Cu2CdSiSe4 [I-42m] by r²SCAN => modulus of rigidity (G) 26.1 GPa, elastic modulus (E) 69.4 GPa, Poisson's ratio 0.33, density ρ 5.41 g/cc, bulk modulus of elasticity 67.2 GPa, universal anisotropy index A^U 0.86
Na3Nd(BO3)2 [P21/c] by r²SCAN => modulus of rigidity (G) 30.8 GPa, elastic modulus (E) 80.2 GPa, Poisson's ratio 0.30, density ρ 3.74 g/cc, bulk modulus of elasticity 66.2 GPa, universal anisotropy index A^U 0.98 [experimental value: density = 3.7 g/cm³ (monoclinic, single crystal)]
Sr3Co2O7 [I4/mmm] by r2SCAN+U => modulus of rigidity (G) 72.8 GPa, elastic modulus (E) 184 GPa, Poisson's ratio 0.27, density ρ 5.52 g/cc, bulk modulus of elasticity 131 GPa, universal anisotropy index A^U 0.05
Sr12Ag6Al [Im-3] by r²SCAN => modulus of rigidity (G) 9.5 GPa, elastic modulus (E) 24.7 GPa, Poisson's ratio 0.30, density ρ 4.06 g/cc, bulk modulus of elasticity 20.4 GPa, universal anisotropy index A^U 0.02
C16H18O6 [P-1] by r2SCAN+rVV10 => modulus of rigidity (G) 5.1 GPa, elastic modulus (E) 13.7 GPa, Poisson's ratio 0.33, density ρ 1.48 g/cc, bulk modulus of elasticity 12.4 GPa, universal anisotropy index A^U 9.0
CrZrSe3 [R-3] by r²SCAN => modulus of rigidity (G) 38.2 GPa, elastic modulus (E) 97.2 GPa, Poisson's ratio 0.27, density ρ 5.58 g/cc, bulk modulus of elasticity 71.4 GPa, universal anisotropy index A^U 0.26
LiNbRhIn [F-43m] by r²SCAN => modulus of rigidity (G) 70.0 GPa, elastic modulus (E) 182 GPa, Poisson's ratio 0.30, density ρ 8.39 g/cc, bulk modulus of elasticity 149 GPa, universal anisotropy index A^U 0.54
Ni(NH3)2Br2 [C2/m] by r2SCAN+U+rVV10 => modulus of rigidity (G) 11.7 GPa, elastic modulus (E) 30.0 GPa, Poisson's ratio 0.28, density ρ 3.25 g/cc, bulk modulus of elasticity 21.9 GPa, universal anisotropy index A^U 1.1
ScHfCoRh [F-43m] by r²SCAN => modulus of rigidity (G) 73.6 GPa, elastic modulus (E) 190 GPa, Poisson's ratio 0.29, density ρ 9.73 g/cc, bulk modulus of elasticity 149 GPa, universal anisotropy index A^U 0.02
eta-Mo3Co3C by r²SCAN => modulus of rigidity (G) 102 GPa, elastic modulus (E) 269 GPa, Poisson's ratio 0.32, density ρ 9.38 g/cc, bulk modulus of elasticity 246 GPa, universal anisotropy index A^U 0.14
NiRh3Al4 [P4/mmm] by r²SCAN => modulus of rigidity (G) 99.4 GPa, elastic modulus (E) 257 GPa, Poisson's ratio 0.29, density ρ 7.67 g/cc, bulk modulus of elasticity 205 GPa, universal anisotropy index A^U 0.45
ScZr2Sn [Cmcm] by r²SCAN => modulus of rigidity (G) 44.8 GPa, elastic modulus (E) 114 GPa, Poisson's ratio 0.27, density ρ 6.03 g/cc, bulk modulus of elasticity 81.6 GPa, universal anisotropy index A^U 0.74
NaNiF3 [Cmcm] by r2SCAN+U => modulus of rigidity (G) 35.5 GPa, elastic modulus (E) 92.3 GPa, Poisson's ratio 0.30, density ρ 4.18 g/cc, bulk modulus of elasticity 75.6 GPa, universal anisotropy index A^U 0.73
RbAuSe [Cmcm] by r2SCAN+rVV10 => modulus of rigidity (G) 7.9 GPa, elastic modulus (E) 20.8 GPa, Poisson's ratio 0.31, density ρ 6.40 g/cc, bulk modulus of elasticity 18.0 GPa, universal anisotropy index A^U 5.0
Nb5S2 [C2/c] by r²SCAN => modulus of rigidity (G) 57.5 GPa, elastic modulus (E) 157 GPa, Poisson's ratio 0.36, density ρ 7.64 g/cc, bulk modulus of elasticity 188 GPa, universal anisotropy index A^U 0.80
CoGe2 [Fm-3m] by r²SCAN => modulus of rigidity (G) 41.0 GPa, elastic modulus (E) 112 GPa, Poisson's ratio 0.37, density ρ 7.72 g/cc, bulk modulus of elasticity 140 GPa, universal anisotropy index A^U 0.02 [experimental value: CoGe2 (face-centered orthorhombic): density = 7.5 g/cm³]